First-principles data

At the B2GP-PLYP-D3(BJ)//ωB97X-D3(BJ) level, the gas-phase dissociative ionization e⁻ + SnH3Me → SnH3⁺ + CH3 + 2 e⁻ (remark: not checked against measurements) shows a thermochemical threshold energy at 0 K of 10.44 eV.
At the optB88-vdW//rev-vdW-DF2 level, Hf(CH3)2 adsorbed on Si-terminated HfSi(210) (axes b < c < a) (remark: the same calculation in rev-vdW-DF2 missed its lab check) shows a formation energy (against Hf(s), CH4(g) and H2(g)) of 0.40 eV.
According to r2SCAN+rVV10 on rescaled PBEsol geometries, the (501) surface of RuAl in Pm-3m (unreconstructed, vicinal to Al-ended (100), second lowest-energy edge termination in PBEsol at midway chemical potentials, whose least coordinated atom is Al with 8 neighbours, with 0.5 fewer Al atoms per period than the crystal and its terraces would have) (remark: not checked against measurements) has a work function of 3.8 eV.
At the r2SCAN+rVV10 level, an adatom of N on free-standing monolayer phosphorene (remark: the same atoms are lower as another defect; such values missed their lab check) shows a transition level above valence band (+1/0) of 0.14 eV, a transition level below conduction band (+1/0) of 0.89 eV, a transition level relative to the vacuum level (+1/0) of -5.06 eV, a transition level above valence band (0/-1) of 0.70 eV, a transition level below conduction band (0/-1) of 0.33 eV and a transition level relative to the vacuum level (0/-1) of -4.50 eV.
At the r2SCAN level, an In atom (with a share of the trapped electrons; neighbours O at 2.14, 2.14, 2.39 and 2.46 Å; nearest metal Zn at 2.60 Å; 1.85 Å from the defect) at an O vacancy holding one H (charge -1; as H on metal; the missing O was bonded to 2 In and 2 Zn; nearest metals Zn at 1.6 Å, In at 1.9 Å, Zn at 2.3 Å, In at 2.8 Å and Zn at 3.5 Å) in amorphous oxide with a metal composition of In:Ga:Zn = 1:1:2 (remark: such values missed their lab check, which had only other elements; a learned potential made the glass; metals trap two of the electrons, and in HSE06 such forms are almost never as stable as charge +1) shows a quadrupole coupling C_Q of ¹¹⁵In of -363 MHz and a field-gradient asymmetry η of 0.89.
At the RPBE//rev-vdW-DF2 level, NH<sub>3</sub> on the (110) surface of molybdenum precovered with 2.9 (CH<sub>3</sub>)<sub>3</sub>CN species per nm² (cell cross-section 1.75 nm^2) (remark: the same calculation in rev-vdW-DF2 missed its lab check on clean surfaces) shows an adsorption energy (negative if bound) of -0.12 eV.
According to HSE06, the F-Sn pair (FO–SnSi) in low quartz (SiO<sub>2</sub>) (charge 0, spin 1/2, about C1 symmetry, nucleus: O with 2 Si at 1.62 to 1.63 Å, 3.15 Å from the atom with the most spin) has a principal ¹⁷O hyperfine value (smallest in size) of -15.8 MHz, a principal ¹⁷O hyperfine value (middle in size) of -15.9 MHz, a principal ¹⁷O hyperfine value (largest in size) of -25.8 MHz and a core-polarization part of the isotropic ¹⁷O hyperfine coupling of 2.21 MHz.
According to LDA, wurtzite AlN with La on 16.7% of the cation sites ((0001) film at -2% biaxial strain, one quasi-random Al40La8N48 cell) (remark: not checked against measurements) has a longitudinal sound speed along c at open circuit of 8.81 km/s.
At the harmonic transition-state theory on optB88-vdW//rev-vdW-DF2 level, the splitting of surface-bound Ta(HBr)NBr into surface-bound TaNBr and HBr on the nitrogen-terminated (10-11) face of the epsilon phase of TaN (remark: the same calculation in rev-vdW-DF2 missed its lab check on barriers) shows a log10 of the forward rate constant in s⁻¹ (200 °C) of 9.9, a log10 of the forward rate constant in s⁻¹ (300 °C) of 10.4, a log10 of the forward rate constant in s⁻¹ (400 °C) of 10.8 and a log10 of the backward rate constant in s⁻¹ (300 °C, per site at unit coverages) of 7.8.
At the r2SCAN+rVV10 level, pseudomorphic Os on monolayer MoS2 (1 monolayer) shows a work function of 5.34 eV, a shortest distance from the first layer to substrate S of 2.30 Å, a Bader charge per atom of the first layer of 0.23 e, a magnitude of the top layer's Hirshfeld spin moment per atom of 1.10 μB and a top layer's d-band centre relative to the Fermi level of -1.54 eV.
According to r2SCAN molecular dynamics, the recoil ejection of H from the surface of Si(100)-(2×1):H with one H per dimer Si atom (kick 25° from the outward normal at a random open azimuth to the H atom, which has 1 H-Si bond to the surface and is outermost, 1.18 nm² cell at 0 K, one trajectory after a recoil of 3.866 eV) has a greatest force pulling the H back of 2.80 eV/Å, a rise of the H at the greatest force of 0.56 Å, an angle of its flight from the normal (as the H comes clear) of 52 degrees, a kinetic energy of its lateral motion (as the H comes clear) of 0.19 eV, a kinetic energy of the slab (as the H comes clear) of 0.02 eV and a largest displacement in the slab (as the H comes clear) of 0.10 Å.
According to r2SCAN with HSE06 band edges + a polaron self-interaction correction, Ti-site Zn (ZnTi) in tetragonal perovskite BaTiO<sub>3</sub> (remark: the perfect host is probably unstable at 0 K; a charge may not be stable; such peaks were too low in GaN) has an emission peak if radiative (electron capture at charge -1) of 2.08 eV.
According to PBEsol on rescaled r2SCAN geometries, an unsupported (110) film with a thickness of 1.12 nm, made of W in Im-3m (number of atomic layers N = 5) (remark: not checked against measurements) has an excess energy over the bulk crystal (0 K) of 0.633 eV/atom and an excess energy per nominal surface area (0 K) of 3.60 J/m².
At the RPBE//rev-vdW-DF2 level, Ti(NH)Cl* → Ti(NH)* + Cl* on N/Ti-terminated TiN(100) shows an activation barrier from the adsorbed reactant of 1.45 eV.
According to PBEsol + Boltzmann transport with a constant mean free path, AlB2-type VB<sub>2</sub> in P6/mmm (after r2SCAN structural relaxation) (remark: the same calculation in r2SCAN missed its lab check) has an apparent carrier density from the size of the mean Hall coefficient at 295 K of 16.4 ×10²² cm⁻³ and a Hall mobility at 295 K per nm of mean free path of 0.535 cm²/(V s).
At the PBE0-D3(BJ)//ωB97X-D3(BJ) level, the gas-phase dissociative ionization e⁻ + RuOI → RuI + O⁺ + 2 e⁻ (remark: not checked against measurements; a ground state's spin is unsure) shows a thermochemical threshold energy at 0 K of 18.47 eV.
According to r2SCAN-D4//PBE0-D3(BJ), the gas-phase reaction Ta(NtBu)(NMe2)3 + SiH4 → Ta(NtBu)H(NMe2)2 + SiH3(NMe2) (remark: not checked against measurements) has a reaction enthalpy at 298 K of 53.3 kJ/mol.
At the LDA level, ZrO<sub>2</sub> with the monoclinic P21/c structure, Co acceptors on 6.25% of the cation sublattice, O-site vacancies (3.12%) providing charge compensation (stress-free, Zr<sub>30</sub>Co<sub>2</sub>O<sub>62</sub> SQS supercell, one configuration) (remark: not checked against measurements) shows a shortest edge of the pseudocubic cell of 5.096 Å, a middle edge of the pseudocubic cell of 5.150 Å and a longest edge of the pseudocubic cell of 5.248 Å.
According to scalar-relativistic Hartree-Fock, an isolated pair of neutral Cu and Br atoms (lowest electronic state found, head-on collision, by centre-of-mass energy) (remark: not checked against measurements) has a distance of closest approach (at 1000 eV) of 0.581 Å and a distance of closest approach (at 3000 eV) of 0.4042 Å.
At the LAK on r2SCAN geometries level, an In atom (bonded to 6 O; to 5 O without the defect; 3.85 Å from the defect) at interstitial H (charge -1; as H on metal; nearest metals Zn at 1.7 Å, In at 1.9 Å, In at 3.0 Å, In at 3.3 Å and Ga at 3.4 Å) in amorphous oxide with a metal composition of In:Ga:Zn = 3:1:1 (remark: such values missed their lab check, which had only other elements; a learned potential made the glass; usually not the lowest form at this charge) shows a quadrupole coupling C_Q of ¹¹⁵In of 228 MHz.
According to HISS, O vacancy near the amorphous HfO<sub>2</sub>/amorphous In<sub>3</sub>GaZn<sub>2</sub>O<sub>8</sub> interface (distance to interface 2 = 6.6 Å, in a-In<sub>3</sub>GaZn<sub>2</sub>O<sub>8</sub>, nearest neighbors 1 × Ga, 1 × In, 1 × Zn) (remark: one site in one model; a metastable level in HSE06; the defect moves or rebonds away from this site; a nearby site is lower; a lower state of another sort isn't counted; the same calculation in HSE06 missed its lab check) has a transition level above valence band of amorphous In3GaZn2O8 (+1/0) of 1.59 eV.
According to ωB97M-V//ωB97X-D3(BJ), gaseous SnMe3Cl (name: chlorotrimethyltin) has a Sn 5p share of the extra electron's orbital in the relaxed anion of 39 %, a Sn 5s share of the extra electron's orbital in the relaxed anion of 21 %, a Cl 3p share of the extra electron's orbital in the relaxed anion of 15 %, a C 2p share of the extra electron's orbital in the relaxed anion of 13 %, a H 1s share of the extra electron's orbital in the relaxed anion of 4 % and a root-mean-square radius of the extra electron's orbital in the relaxed anion of 2.2 Å.
According to ωB97X-D3(BJ), a reaction intermediate of NbBr<sub>5</sub> + Al(CH<sub>3</sub>)<sub>3</sub> → Nb(CH<sub>3</sub>)Br<sub>4</sub> + Al(CH<sub>3</sub>)<sub>2</sub>Br (ligand exchange, gas phase) (singlet state, old and new bonds both present) has a Al-Br distance (bond that the reaction forms) of 2.38 Å and a Al-Br Mayer bond order (bond that the reaction forms) of 0.58.
At the PBE0-D3(BJ)/SMD//B3LYP-D4 with no outer waters level, the aqueous conversion of [TaF2(OH)4]⁻ (octahedral, singlet) to [TaOF2(OH)2]⁻ (square pyramidal, singlet) (stoichiometry completed with H₂O(l)) (remark: not checked against measurements) shows a standard Gibbs energy change at 25 °C of 0.4 kJ/mol.
At the rev-vdW-DF2 level, the Si-terminated ZrSi<sub>2</sub>(021) surface with one Si atom at 0.4 Å depth replaced by F (axes c < a < b, F relaxes off the site) shows a height of F above the clean surface's top atoms of 0.84 Å, a displacement of F from the lattice site of 2.02 Å, a distance from F to the nearest Zr of 1.93 Å, a Bader charge of F of -0.69 e and a largest displacement of a host atom of 0.28 Å.
At the optB88-vdW//rev-vdW-DF2 level, the reaction Al(CH3CH(CH2)CH3)Cl* → AlCl* + CH3CH(CH2)CH3* on Al-terminated θ-CuAl2(001) (remark: this method puts whole depositions too far uphill) shows a reaction energy (each species adsorbed separately) of 0.43 eV.
At the transition-state theory with Eckart tunneling on ωB97M-V//ωB97X-D3(BJ) level, the gas-phase reaction HfI4 + Si(OOH)(OSiH3)3 → Hf(OOSi(OSiH3)3)I3 + HI (second reactant: a molecular model of a hydroperoxide; surface modeled: silica) (remark: not checked against measurements; another of the model's groups binds in the highest saddle, which may lie too low; overstated, as the saddle lies below the reactants) shows a log10 of the rate constant in cm³ molecule⁻¹ s⁻¹ (100 °C, high-pressure limit) of -13.3, a log10 of the rate constant in cm³ molecule⁻¹ s⁻¹ (200 °C, high-pressure limit) of -14.1, a log10 of the rate constant in cm³ molecule⁻¹ s⁻¹ (300 °C, high-pressure limit) of -14.5 and a log10 of the rate constant in cm³ molecule⁻¹ s⁻¹ (400 °C, high-pressure limit) of -14.8.
According to LAK on r2SCAN geometries, As-site-doped InAs (F-43m) with 2.8×10²⁰ Se atoms per cm³ (1.56% of that sublattice) (periodic doping, neutral charge state, lattice vectors held at pristine r2SCAN+rVV10 values, SOC off) (remark: the same calculation in HSE06 missed its lab check) has a calculated change in the band gap on doping (between the host-like band edges) of -0.016 eV.
At the r2SCAN-D4//ωB97X-D3(BJ) level, the Al(C<sub>2</sub>H<sub>5</sub>)F<sub>2</sub>···Zn(C<sub>2</sub>H<sub>5</sub>)F product complex formed by gas-phase ligand exchange between AlF<sub>3</sub> and Zn(C<sub>2</sub>H<sub>5</sub>)<sub>2</sub> (multiplicity: singlet) (remark: not checked against measurements) shows an enthalpy at 298 K relative to the separated reactants of -134.6 kJ/mol.
At the PBEsol level, a 5-atom Mn cluster on Cu(111) (unreacted with the surface) (remark: the same calculation in r2SCAN+rVV10 missed its lab check) shows an energy of the heaped or upright form less the flat-lying form of 0.53 eV.
According to r2SCAN+rVV10, the etch step (*N)2(*NH)SiF + HCl(g) → (*N)2SiClF···*NH2 (HCl adding across the Si-N back bond (to *NH)) on β-Si3N4(0001) with 6.0 F and 6.0 NH per nm² (1.50 nm² cell) (remark: not checked against measurements) has an adsorption energy before reaction (negative if bound) of -0.27 eV and a reaction energy (from the separated reactants to the product) of 0.75 eV.
At the ωB97M-V//ωB97X-D3(BJ) level, gaseous WSCl2 (name: dichlorosulfidotungsten) (remark: a ground state's spin is unsure) shows a ground-state spin multiplicity of 3.